DFT results

With r2SCAN+rVV10, we obtain for anatase TiO2 with 4 interstitial H and 1 Ti vacancy in 16 formula units (lowest arrangement found, stress-free, space group P-4) (remark: not checked against measurements) a length of the shortest bond to any hydrogen atom of 0.993 Å and an effective number of nearest neighbors around H of 1. Calculations on the molybdenum palladium nitride Mo$_{3}$Pd$_{2}$N (No. 213) (cell and coordinates from the r²SCAN meta-GGA) with r2SCAN + Boltzmann transport with a constant mean free path (remark: this method missed its lab check; the mean Hall coefficient's sign depends on the scattering that is assumed; the bands' parts of the mean Hall coefficient nearly cancel, so unequal scattering could change even its sign) yield an ordinary R$_{H}$ at 295 K (low-field limit, negative if electron-like) of 2.85 ×10⁻¹⁰ m³/C. With PBE0-D3(BJ)/SMD//B3LYP-D4, we obtain for the aqueous cleavage of the B-O bond of B(OH)2-OSi(OH)3 (a cluster model of borosilicate glass) by HF2⁻ with NH4⁺ (3 more waters included explicitly, 1 mol dm⁻³ etchant with its components already associated, proceeds associatively) (remark: this method missed its lab check; the change with temperature is unreliable) a common logarithm of the transition-state theory (TST) rate per bond per second with 1 molar pre-associated etchant at 80 °C of 5.5. With LDA, we obtain for wurtzite-structure Zn$_{0.67}$Mg$_{0.33}$O with 4.17% cation-site occupancy by hafnium and 4.17% charge-compensating metal-site vacancies (unstressed, disorder represented by a single Zn$_{28}$Mg$_{16}$Hf$_{2}$O$_{48}$ quasirandom cell) (remark: not checked against measurements) a clamped static relative permittivity perpendicular to the c axis of 7.49 and a static dielectric constant parallel to c at constant strain, ε$_{∥}$^S of 11.41. Calculations on the reaction Ru(EtCp)2 → Ru(EtCp)* + EtCp* (Ru(EtCp)2 = bis(ethylcyclopentadienyl)ruthenium) on bare Mo(110) (1.12 nm² cell, gas at 10 Pa) with transition-state theory on optB88-vdW//r2SCAN+rVV10 (remark: r2SCAN+rVV10 missed its lab check on sticking probabilities; a higher saddle may lie on the way; crowded by its periodic images; the adsorbed molecule has a nearly broken bond; with estimated vibrations) yield a log10 of the site-normalised net rate (s⁻¹) at 150 °C, parallel reactions not considered of 4.2, a log10 of the site-normalised net rate (s⁻¹) at 250 °C, parallel reactions not considered of 4.1, a log10 of the site-normalised net rate (s⁻¹) at 350 °C, parallel reactions not considered of 4.1 and a log10 of the site-normalised net rate (s⁻¹) at 450 °C, parallel reactions not considered of 4.1. With r2SCAN+rVV10, we obtain for initially bare β-Si3N4(10-10), after replacing 2 N by 3 O at 4.5 places per nm² (1.32 nm² cell) (remark: a rebuilt layer, which a real surface needn't reach; the slab may be too thin) a mean Bader atomic charge q$_{B}$ of added O bonded to 2 neighboring Si, one or more of them over 0.6 Å higher than the O of -1.70 e and a mean O–Si bond distance for added O coordinated to 2 Si and lying more than 0.6 Å below at least one of them of 1.619 Å. With B2GP-PLYP-D3(BJ)//ωB97X-D3(BJ), we obtain for the gas-phase ion-pair formation e⁻ + PdCl2(PMe3) → PdCl(PMe3)⁺ + Cl⁻ + e⁻ (remark: not checked against measurements) a thermodynamic threshold energy at 0 K of 6.93 eV. Calculations on polar orthorhombic (Pca21) Hf0.5Zr0.5O2 with Gd on 12.5% of the cation sites and Nb on 12.5% of the cation sites (stress-free, one quasi-random Hf12Zr12Gd4Nb4O64 cell) with LDA yield an average clamped static dielectric constant of 25.4, an ε$_{a}$ at fixed strain (static, long axis) of 22.1, an ε$_{22}$^S (static) of 28.0 and a clamped static relative permittivity along the polar axis c of 26.1. Calculations on the 1/2⟨110⟩ 60-degree dislocation in Au (No. 225) (slip vector 1/2⟨110⟩ on (111), line sense along ⟨110⟩, dipole configuration with 22 Å between the two cores) with PBEsol (remark: not checked against measurements) yield a total dislocation energy per unit length, core plus elastic of 0.326 eV/Å and an excess volume per unit length, ΔV/L of 2.8 Å³/Å. With r2SCAN+rVV10//rev-vdW-DF2, we obtain for the reaction cyclo[CH2CH2CH2CH2CH]* → cyclo[CH2CH2CH2CHCH]* + H* on Al/Ni-terminated NiAl(110) (remark: not checked against measurements) a ΔE$_{r}$ (each adsorbed species calculated separately) of -0.19 eV. With PBE0-D3(BJ)//ωB97X-D3(BJ), we obtain for the dissociative attachment process e + MoF(NH$_{2}$) → F + Mo(NH$_{2}$)⁻ in the gas phase (remark: not checked against measurements) a thermodynamic threshold energy at 0 K of 5.06 eV. Calculations on the gas-phase dissociation V(O)Me2 → VMe2 + O with CCSD(T)//ωB97X-D3(BJ) (remark: not checked against measurements; some of this molecule's thresholds have a large triples correction) yield a bond strength (BDE, 0 K) of 6.87 eV. With r2SCAN on r2SCAN+rVV10 geometries, we obtain for a surface Ti atom (bonded to 5 O; 1.4 Å below the surface's top heavy atom; one of 6 alike) of bare rutile TiO2(110) a ground-state partial charge on Ti from Bader analysis of 2.29 e. Calculations on an F atom (in F4HMoO; bonded to Mo; accepting an H bond from O; one of 3 alike) of the adsorbed product of the step O-MoF5* + H2O → O-MoF4(OH)* + HF (earlier: MoF6 binds at O-H and loses F as HF) on hydroxyl-covered (0001) face of alpha-Al$_{2}$O$_{3}$ bearing 15.3 bridged OH groups per square nanometre (adsorption density 0.73 nm⁻²) with r2SCAN+rVV10 (remark: the product may have lower forms) yield a F–Mo bond length of 1.89 Å, a H···A hydrogen-bond length (accepted from O) of 1.88 Å and a height relative to the topmost heavy atom of the surface before adsorption of 2.5 Å. With ωB97M-V//ωB97X-D3(BJ), we obtain for dissociative electron capture by CH$_{2}$NH$_{2}$ in the gas phase giving NH$_{2}$ + CH$_{2}$⁻ (parent molecule: aminomethyl radical) (remark: not checked against measurements) a thermodynamic threshold energy at 0 K of 3.75 eV. Calculations on a Si dangling bond (backed by two Ge and one Si) near the interface of HfO2/SiO2 on Si0.75Ge0.25(001) strained to Si (0.6 Å into the Si0.75Ge0.25 from interface 4, the lower (001) face of Si0.75Ge0.25 against SiO2, total charge 0, reaction: Si• + NH3 → Si-NH2 + H) with RPBE (remark: one path at one site in one model; the bonds that change differ from those named; the released atom ends up bonded, not free; not checked against measurements) yield an initial-state energy on the reaction path, measured from the bare neutral dangling bond and isolated NH$_{3}$ of 0.69 eV, a transition-state energy, E$_{TS}$, with the bare neutral dangling bond and NH$_{3}$ in the gas phase as the energy zero of 1.92 eV and a ΔE$_{FS}$ vs. DB⁰ + NH$_{3}$(g) of 1.51 eV.